LiCo(CO3)(PO4) (P21) / DFT-HSE06 / calculated band gap: 2.63 eV
CoZnSr3O6 (P-1, No. 2) / DFT-HSE06 / calculated band gap: 2.86 eV
AlTi4Si7 (I-4m2, No. 119) / DFT-r2SCAN / calculated band gap: 0.00 eV
TiMgBaF7 (P2_1/c, No. 14) / r²SCAN+U / calculated band gap: 2.11 eV
CoSbP (Pbca) / DFT-r2SCAN / calculated band gap: 0.51 eV
BiNiLa (F-43m, No. 216) / DFT-HSE06 / calculated band gap: 0.55 eV
Rb3Ta2NCl10 (I4/mmm) / DFT-HSE06 / calculated band gap: 3.91 eV
Sn3Sc4 (I-43d, No. 220) / DFT-r2SCAN / calculated band gap: 0.00 eV
Mg4Sr5 (C2/m, No. 12) / DFT-r2SCAN / calculated band gap: 0.00 eV
zirconium monogermanide (Cmcm, No. 63) / DFT-r2SCAN / calculated band gap: 0.00 eV [expt.: ZrGe (Pnma): band gap = 0 eV (metallic, no gap)]
BiRa2At (R-3m, No. 166) / DFT-HSE06 / calculated band gap: 1.16 eV
Tl2LaNpS4 (P2/m) / DFT-HSE06 / calculated band gap: 1.93 eV
PtLaF7 (P2_1/c, No. 14) / DFT-HSE06 / calculated band gap: 4.79 eV
FeTiWO6 (P42nm) / DFT-HSE06 / calculated band gap: 1.58 eV
C9H13N5O3 (P-1, No. 2) / DFT-HSE06 / calculated band gap: 4.19 eV
AuAsF6 (C2/c) / DFT-r2SCAN / calculated band gap: 2.16 eV
Sn2Nb3TiB2 (P3m1, No. 156) / DFT-r2SCAN / calculated band gap: 0.00 eV
MoZnN2 (P6_3/mmc, No. 194) / DFT-HSE06 / calculated band gap: 0.98 eV
Bi2PdRuZr2 (I-42d, No. 122) / DFT-HSE06 / calculated band gap: 0.99 eV
ordered Mg1.5Zn3.5Pd (R-3m, No. 166) / DFT-r2SCAN / calculated band gap: 0.00 eV
Np2AgLiO2Te2 (P-4m2, No. 115) / DFT-HSE06 / calculated band gap: 2.38 eV
Sn3Mg5Cs2 (I4/mmm, No. 139) / DFT-r2SCAN / calculated band gap: 0.00 eV
Bi3Pd12Ca (P4/mmm, No. 123) / DFT-r2SCAN / calculated band gap: 0.00 eV
UMnK2Te4 (P2/m, No. 10) / DFT-HSE06 / calculated band gap: 1.16 eV